DFT results

In3PAs2 (space group No. 4), V_As[0] (site 2 of 2), simulation box of 24 atoms by r²SCAN+D3(BJ)-ATM (remark: doubtful: the moment doesn't fit the electron count, so bands are partly filled on this k-mesh) → net spin moment of the cell 0.667 μB, largest spin moment on one atom 0.106 μB
K2HgSnTe4 (space group No. 121) by MACE-MPA-0 (machine-learned potential) → shear modulus (Hill average) 6.88 GPa, Young's modulus (Hill average) 17.85 GPa, elastic constant C11 19.70 GPa, elastic constant C12 12.15 GPa, elastic constant C13 7.18 GPa, elastic constant C33 44.02 GPa
NaLi2LaP2 (space group No. 164) by PBEsol → calculated smallest direct gap 1.079 eV
theta-Al2O3 (space group C2/m), (100) surface, 5.7 Å film by LDA → electron affinity 2.9 eV; vs experiment: Al2O3 (phase not stated): electron affinity 1.92 eV
TaWS3Se, V_S[0] (site 1 of 3) in a sheet, 36-atom supercell, elemental reference states by MACE-MPA-0 (machine-learned potential) → formation energy 2.9 eV
GaNbO4 (space group I-4), Ge substituting for Ga, 1 in 4 by MGGAC → net spin moment of the cell 1.002 μB, largest spin moment on one atom 0.282 μB
Cd3ZnS3Se (space group No. 8) by PBEsol → volume 24 Å³ per atom
Ni2CuAl (space group Pmmm), (110) surface, 4.1 Å film by r²SCAN → surface energy 1.8 J/m²
fergusonite LuNbO4 (space group C2/c), (010) surface, 5.4 Å film by PBEsol → ionization energy 7.2 eV
Mg6PtIn2 (space group No. 157), Ga_In, 1 of 12 replaced by r²SCAN → density of states within about 0.4 eV of the Fermi level 0.337 states/eV per atom
Mg3HfZr2N6 (space group No. 12) by r²SCAN (remark: doubtful) → electron effective mass 0.37 electron masses
Y8GaP3Se4 (space group No. 166), Cl_Se (site 2 of 2), 1 of 8 replaced by r²SCAN → density of states within about 0.4 eV of the Fermi level 0.305 states/eV per atom
MnTeMoO6 (space group No. 18), nanosheet, 1L by r²SCAN (remark: not the ground state) → calculated band gap 1.6 eV
SnGeSi10 (space group No. 156), Mg_Sn, 1 of 4 replaced by GAM (remark: doubtful) → substitution energy 1.6 eV
PtPd2In (space group No. 123), Au_Pd, 12.5% Au substitution by PBEsol → density of states within about 0.4 eV of the Fermi level 0.683 states/eV per atom
Sr3SbO6 (space group R-3), K substituting for Sr (site 1 of 2), 1 in 12 by PBEsol (remark: doubtful: the average over energy may be far from the value at the Fermi level itself, and can even change the other way) → density of states within about 0.4 eV of the Fermi level 0.863 states/eV per atom
Co5Al (space group P-62m), (10-10) surface, 14.9 Å film by HSE06 (remark: doubtful: the cells may be in different spin or electronic states, so their differences needn't come from the stated change) → density of states within about 0.2 eV of the Fermi level 0.196 states/eV per atom, spin polarisation near the Fermi level 22.11 %, largest spin moment on one atom 2.027 μB
ScInO3 (space group R3), neutral O vacancy (site 2 of 2), 40-atom cell by DD-r²SCANH → calculated widest gap near the Fermi level 4.323 eV, calculated gap between filled and empty levels 4.323 eV
CaV2O5 (space group No. 11), Hf_Ca, 1 of 4 replaced by PBEsol (remark: doubtful: it relaxed to a cell whose proportions differ from the given one's by over 8%) → substitution energy 1.0 eV
ordered Hf0.8Ti0.2N(001) surface (space group No. 87), 8.9 Å thin film by r²SCAN+SOC (remark: doubtful: it includes the strain energy of another functional's geometry) → surface energy 1.6 J/m²
Hf4RuRh3(100) surface (space group No. 139), 9.0 Å thin film by LDA → work function 4.0 eV
Cd7Se5Te2 (space group R3m), neutral Cd-on-Te antisite (site 2 of 2), 42-atom cell by r²SCAN+D3(BJ) → calculated widest gap near the Fermi level 0.423 eV, calculated gap between filled and empty levels 0.423 eV
TiNb3C3 (space group R3m), (11-20) surface, 7.7 Å film by PBEsol → work function 3.6 eV
TaMoCN (space group P3m1) by MS2 → density of states within about 0.4 eV of the Fermi level 0.311 states/eV per atom